With HSE06, we obtain for ZnSiAsP [I2₁2₁2₁] a theoretical smallest direct band-gap energy E_g,dir of 1.87 eV.
With r2SCAN, we obtain for MgRh₂P [Pnma] a calculated density of 7.60 g/cm^3, an energy relative to competing phases of -5 meV atom⁻¹, an E_coh of 4.77 eV per atom and a density of states at the Fermi energy of 0.37 per eV per atom.
With r2SCAN, we obtain for Y₂Rh₂Sn [C2/c] a calculated density of 7.82 g/cm^3, an energy relative to competing phases of 12 meV atom⁻¹, an E_coh of 5.37 eV per atom and a density of states at the Fermi energy of 0.71 per eV per atom.
With r2SCAN+rVV10, we obtain for AgInGeS₄ [I4̄] a volume of 22.9 Å^3/atom.
Calculations on Zn3Sb2O8 [P21/c] with r2SCAN+rVV10 yield a volume of 12.9 Å^3/atom.
Calculations on Mn₃Si₂Se₆ [P3̄1c] with r2SCAN yield an enthalpy of formation of -0.72 eV per atom.
Calculations on BaAgInSn₂ [I4mm] with r2SCAN yield a magnetization M of 0.00 μ_B/atom.
Calculations on chalcopyrite-type CuPN₂ with rev-vdW-DF2 yield a volume of 9.7 Å^3/atom.
With DD-RSH-CAM with spin-orbit coupling, we obtain for AlSb₂Te₂BrCl₄ [C2/c] a theoretical energy by which the lowest direct gap exceeds the band gap with the DD-RSH-CAM functional of 0.00 eV.
When HgGa2S4 (I-4) is measured, the smallest direct gap is 2.85 eV (single crystal, 300 K, approximate, onset of direct transitions, Schottky barrier photosensitivity spectrum), the band gap is 2.79 eV (thiogallate, 300 K, indirect, optical) and the density is 5 g/cm³ (defect chalcopyrite). With r2SCANh, we obtain for defect chalcopyrite mercury gallium sulfide a theoretical smallest direct band-gap energy E_g,dir of 2.68 eV, a theoretical energy gap including spin-orbit interaction of 2.66 eV, a calculated density of 4.87 g/cm^3 and an energy relative to competing phases of -30 meV atom⁻¹.
With r2SCAN, we obtain for Zr₂GeSi₃ [C222₁] a 1/α at 30.4 nm (TDDFT) of 16.3 nm, a 1/α at 58.4 nm (TDDFT) of 82.1 nm, a R(30.4 nm) from TDDFT of 1.13 % and a R(58.4 nm) from TDDFT of 7.3 %.
Calculations on spinel Mn ferrite with Boltzmann equation in r2SCAN yield a ratio of coherence conductivity κ_c to total lattice thermal conductivity κ_L at 300 K (BTE with the r2SCAN functional) of 5.00 % and a r2SCAN average phonon linewidth-to-frequency ratio at 300 K of 2.9 %.